Calculated properties

| compound | symmetry | theory | remark | result | expt. |
|---|---|---|---|---|---|
| InS$_{9}$ | No. 148 | HSE | - | magnetization M 0.00 μ_B/atom | - |
| Fe$_{8}$Co$_{3}$Au | No. 129 | r²SCAN | the magnetic order is undecided | maximum atomic magnetic moment μ$_{max}$ 3.14 μB; spontaneous magnetization 2.22 T; magnitude of the spin polarisation P at the Fermi energy 36 %; min(E$_{non}$-FM) − E$_{FM}$ 1 meV per magnetic atom | - |
| Mg$_{3}$ZnS$_{4}$ | No. 156 | HSE | - | calculated band gap E$_{g}$ 3.89 eV | - |
| silicon sesquitelluride | No. 162 | r2SCAN+D4 | - | density ρ 5.12 g/cc; decomposition energy ΔE$_{d}$ (compound minus competing phases) 108 meV per atom; DOS at the Fermi level 0.41 per eV per atom | Si2Te3 (P-31c): density = 4.39 g/cm³ |
| hexagonal magnesium diboride | - | r²SCAN | - | r.m.s. velocity on the Fermi surface 9.21 10⁵ m/s; ω$_{p}$,a 7.29 eV; plasma frequency ω$_{p}$ along b 7.29 eV; plasma frequency for light polarized along c 6.74 eV | - |
| LiTa$_{2}$B$_{2}$N$_{2}$ | No. 166 | optB86b-vdW | - | density ρ 10.09 g/cc; decomposition energy ΔE$_{d}$ (compound minus competing phases) 160 meV per atom; DOS at the Fermi level 0.29 per eV per atom | - |
| SrMn$_{2}$GaAs$_{3}$ | No. 160 | r²SCAN | - | density ρ 4.96 g/cc; decomposition energy ΔE$_{d}$ (compound minus competing phases) 133 meV per atom; cohesive energy (E$_{coh}$) 3.47 eV/atom; DOS at the Fermi level 0.08 per eV per atom | - |
| Mg3Ti2BeB12 | P6mm | r²SCAN | - | density ρ 3.22 g/cc; cohesive energy (E$_{coh}$) 5.56 eV/atom; DOS at the Fermi level 0.177 per eV per atom | - |
| ZrMoGeC | No. 187 | GGA-PBEsol | - | bulk elastic modulus 192 GPa | - |
| Li21Cr6Mn2Si16H2F17 | I4/mmm | r²SCAN | - | mean atomic volume 9.8 Å³/atom | - |
| Nb$_{3}$C$_{2}$N | No. 194 | r²SCAN | - | magnetization M 0.00 μ_B/atom | - |
| Na3Sc2Se3 | R-3m | r²SCAN | - | shear modulus of elasticity 12 GPa; elastic modulus (E) 30 GPa | - |